DFT results

According to r2SCAN meta-GGA, Ca6PtZn5 [Cmmm] has an electrons per atom (filled shells, Pt 5d) of 9.5, a band centre from the Fermi level (filled shells, Pt 5d) of -2.76 eV, an electrons per atom (filled shells, Zn 3d) of 10 and a band centre from the Fermi level (filled shells, Zn 3d) of -7.21 eV.